r²SCAN+rVV10 gives rhombohedral K3RbCs4Br8 (#166) a valence-band separation Ev1 − Ev2 of 0.00 eV. r²SCAN+rVV10 predicts that cubic YLiRb2At6 (#225) has a valence-band separation Ev1 − Ev2 of 0.00 eV. DFT (r2SCAN) gives tetragonal AgNaKPS4 (#82) a valence-band separation Ev1 − Ev2 of 0.62 eV. r²SCAN+rVV10 predicts that triclinic C5H11Cl2O3V (#2) has a valence-band separation Ev1 − Ev2 of 0.00 eV. r²SCAN+rVV10 predicts that orthorhombic ZnMg2BaSe4 (#63) has a valence-band separation Ev1 − Ev2 of 0.10 eV. DFT (r2SCAN) gives monoclinic ScBiGeO5 (#15) a valence-band separation Ev1 − Ev2 of 0.32 eV. DFT (r2SCAN) predicts that chlorspodiosite (Ca2PO4Cl) has a valence-band separation Ev1 − Ev2 of 0.00 eV. r²SCAN+rVV10 gives tetragonal Ba8Sb4H2O (#139) a valence-band separation Ev1 − Ev2 of 0.00 eV.